[r2SCAN + transition-state theory with a kT/h prefactor] regular Si-O bond near the interface of SiO2 on Si0.5Ge0.5(001) strained to Si, 0.6 Å into the Si0.5Ge0.5 from interface 1, total charge 0, reaction: Si-O + H2 → Si-H + H-O (remark: one path at one site in one model; not checked against measurements): log10(k_reverse [s⁻¹]) at 125 °C, incl. ZPE = 6.3, log10(k_reverse [s⁻¹]) at 400 °C, incl. ZPE = 9.2
[r2SCAN-D4//ωB97X-D3(BJ)] the gas-phase dissociative ionization e⁻ + Mo(NtBu)Me2 → MoMe2⁺ + NtBu + 2 e⁻ (remark: not checked against measurements): thermodynamic threshold (T = 0 K) = 11.87 eV
[r2SCAN+rVV10] antipolar orthorhombic (Pbca) ZrO2 with Sr on 6.25% of the cation sites and compensating vacancies on 3.12% of the O sites, with the dopants filling adjacent cation planes in turn, normal to the polar phase's c axis, stress-free, Zr30Sr2O62 cell: Bader charge of Sr (average) = 1.59 e, Bader charge of Zr (average) = 2.68 e, Bader charge of O (average) = -1.35 e
[optB88-vdW//rev-vdW-DF2] HCO/Ir(111) (remark: the same calculation in rev-vdW-DF2 missed its lab check): ΔEf (vs. CH4(g), H2O(g), H2(g)) = 1.09 eV
[DFT (r2SCAN)] Ca5Ge3 (I4/mcm), r2SCAN structure (remark: the structure isn't fully relaxed; its Fermi surface is small, so slight doping could change this greatly): vF (Fermi-surface average) = 2.35 ×10⁵ m/s
[r2SCAN with half a core hole] a-InGaZnO4 (low density, 5.53 g/cc), O atom (neighbours Ga at 1.85 Å (which has 4 O), Zn at 1.93 Å (4 O), In at 2.11 Å (5 O), Zn at 2.41 Å (5 O)), undefected host, quenched structure no. 2, broadening width 1 eV, energies corrected to reproduce the experimental peak in ZnO (remark: not checked against measurements; a learned potential made the glass): σ_peak (O K-edge absorption, 1st of 2 peaks) = 1.03 Mb, cross section at the 2nd of 2 maxima in the O K-edge NEXAFS = 1.19 Mb
[DFT (PBEsol)] W (Im-3m), randomly placed interstitial C atoms, 6.0 per 100 lattice sites: DOS at EF = 0.51 states/(eV atom)
[r2SCAN+rVV10//rev-vdW-DF2] dissociation of Mo(C6H6)2* into Mo(C6H6)* and C6H6* on the Mo(110) surface precovered with C6H6 at 1.7 nm⁻², simulation cell of 1.75 nm² in the surface plane (remark: the same calculation in rev-vdW-DF2 missed its lab check on clean surfaces' barriers; DFT didn't follow the whole path): energy of the activated complex relative to the reactant in the gas phase = -2.42 eV